r²SCAN predicts that MnFeCoSi [F-43m] has a volume of 11 Å³/atom.
r2SCAN+rVV10 gives HgZnO2 [I-42d] a volume of 14 Å³/atom.
r²SCAN gives ThMn2Ge2 [I4/mmm] a volume of 19 Å³/atom.
GGA-PBEsol predicts that Nb6InSn [Pm-3] has a volume of 18 Å³/atom.
r²SCAN gives Fe2Pd [P4/mmm] a volume of 13 Å³/atom.
r2SCAN+rVV10 predicts that CdAs [Pbca] has a volume of 24 Å³/atom.
r2SCAN+rVV10 predicts that GeIrSe [P2_1/c] has a volume of 18 Å³/atom.
r2SCAN+D4 gives ZnPt2Te2 [R-3m] a volume of 20 Å³/atom.